Simulation summary

According to PBE, Ca₄SeS₃O₁₂ (Pm) has a Se–neighbour distance averaged over the 3 closest atoms of 1.733 Å and a S–neighbour distance averaged over the 3 closest atoms of 1.556 Å. According to PBEsol, the (100) surface of Si2CGe (Pmn21) (8.6 Å film) has an ionization potential (IP) of 4.7 eV. According to WC, ScAlZnO₄ (R3m) has a CBM effective mass of 0.40 m₀. At the rev-vdW-DF2 level, a B1 KH(110) slab (slab thickness = 7.9 Å) shows an ionization potential (IP) of 3.6 eV. According to LDA, CuO (P6₃mc) has a mean density of states in a window of roughly ±0.4 eV centred on EF of 1.097 states/eV per atom. At the PBEsol level, a neutral germanium monovacancy (site 1 of 4) in SiGe (P3m1) (32-atom supercell, Ge-rich conditions) shows a defect formation energy of 2.4 eV. According to revPBE+D3(BJ), an AgAl(112̄0) slab (P6̄m2) (slab thickness = 4.4 Å) (remark: doubtful: it includes the strain energy of another functional's geometry) has an E_surf of 1.8 J/m². According to PET-OMAD-S+D3(BJ) (machine-learned potential), an isolated sheet of Hf₃SSe₅ (Cm) (1-layer) has an energy of cleavage of 0.7 J/m².